DFT (r2SCAN) gives Ta4Fe4Si7 [No. 139] a d ln M/d ln V of 2.87 and an inverse volume compressibility of 206 GPa.
r²SCAN+rVV10 predicts that Y2N [No. 164] (remark: metallic, and in good metals electrons carry most of the heat) has a bulk/shear modulus ratio of 2.01, a longitudinal sound velocity v_L of 5.26 km/s, a transverse elastic wave velocity v_t of 2.88 km/s, a mean acoustic wave velocity of 3.21 km/s, a T_D of 346 K and a lower limit of lattice thermal conductivity of 0.81 W m⁻¹ K⁻¹.
r²SCAN + SOC gives Rb4GeO4 [No. 14] a valence-band spin splitting of 0.00 meV, a spin-splitting parameter α of the valence band of 0.00 eV Å, a CB spin splitting of 0.00 meV and a conduction-band spin-splitting constant α of 0.00 eV Å.
DFT (r2SCAN) gives LaIrGeN [P4/nmm] an elastic stiffness constant C11 of 231 GPa, an elastic stiffness constant C12 of 103 GPa, an elastic stiffness constant C13 of 112 GPa, an elastic stiffness constant C33 of 315 GPa, an elastic stiffness constant C44 of 74.0 GPa and an elastic stiffness constant C66 of 88.4 GPa.
DFT (r2SCAN) gives Zr3Ru2Ag [No. 123] a CIE L* of 77, a CIE 1976 a* coordinate of 2, a b* (CIELAB color) of 6 and a chroma C* of 6.
DFT (r2SCAN) gives Sc3S2 [No. 167] an elastic stiffness constant C11 of 136 GPa, an elastic stiffness constant C12 of 74.3 GPa, an elastic stiffness constant C13 of 62.5 GPa, an elastic stiffness constant C33 of 153 GPa, an elastic stiffness constant C44 of 33.2 GPa and an elastic stiffness constant C14 of -18.4 GPa.
DFT (r2SCAN) predicts that BaNiZr2N4 [Cmcm] has an average Bader volume of Ba of 21.4 Å^3, an average Bader volume of Ni of 9.5 Å^3, an average Bader volume of Zr of 11.3 Å^3 and an average Bader volume of N of 13.9 Å^3.
DFT (r2SCAN) gives Fe3GaGe2 [No. 191] a principal component of the electric field gradient at the germanium site of -16.4 ×10²¹ V/m², an EFG asymmetry (Ge) of 0.00, a magnitude of e²qQ/h at the Ge site of 78.0 MHz and a highest ν_NQR(Ge) of 13.0 MHz.
r²SCAN+U gives Pb5Ti5O14 [P1] an O 2p electron count per atom (filled states) of 4.9 and a band center ε_2p − E_VBM of occupied O states of -4.56 eV.
r²SCAN+rVV10 predicts that Li2PbThBr8 [No. 2] has a Br 4p electron count per atom (filled states) of 5.4 and a band center ε_4p − E_VBM of occupied Br states of -1.62 eV.
DFT (r2SCAN) predicts that Bi2PdZrO6 [No. 5] has a formation energy per atom of -1.8 eV per atom.
DFT (r2SCAN) predicts that CaPd5B2 [Immm] has a Pd 4d electron count per atom (filled states) of 9.3, a normalized first moment of the occupied Pd 4d projected density of states about E_F of -3.47 eV, a B 2p electron count per atom (filled states) of 2.3 and a normalized first moment of the occupied B 2p projected density of states about E_F of -4.34 eV.